How well do first-principles methods describe Sb2Se2Te (R-3m)?

### Lattice constant a
| source | value | notes |
|---|---|---|
| measured | 4.115 Å | tetradymite type |
| measured | 4.105 Å | tetradymite type |
| measured | 4.12 Å | hexagonal, single crystal, approximate, end of single-phase solid solution range |
| r²SCAN+rVV10 | 4.116 Å | calculated |
| PBE+D3(BJ) | 4.109 Å | calculated |
| HSE06+D3 | 4.089 Å | calculated |
| r²SCAN+D3(BJ) | 4.113 Å | calculated |
| rVV10 | 4.219 Å | calculated |
| rev-vdW-DF2 | 4.151 Å | calculated |

### Lattice constant c
| source | value | notes |
|---|---|---|
| measured | 29.45 Å | tetradymite type |
| measured | 29.503 Å | tetradymite type |
| r²SCAN+D3(BJ) | 29.48 Å | calculated |
| rev-vdW-DF2 | 28.99 Å | calculated |
| rVV10 | 29.22 Å | calculated |
| PBE+D3(BJ) | 28.57 Å | calculated |
| r²SCAN+rVV10 | 29.68 Å | calculated |
| HSE06+D3 | 29.7 Å | calculated |